Be4Zn2Se5Te (P3m1), biaxial ε∥ = +0.5%, (0001) plane
functional: PBEsol0
calculated direct gap Eg,dir: 3.476 eV